DFT results

crystal	system	method	remark	activation barrier [eV]	reverse barrier (from the adsorbed products) [eV]
2×1-reconstructed Si(001), otherwise H-terminated	reaction PH2* + H* → PH* + H2(g) (elimination from an adsorbed fragment; the group's H leaves with the other site's H, and its P atom bonds to that site) at the two atoms of one dimer (Si-PH2 and Si-H), 2.36 nm² cell	r2SCAN+rVV10	not checked against measurements; a spin crossing wasn't calculated	2.45	1.37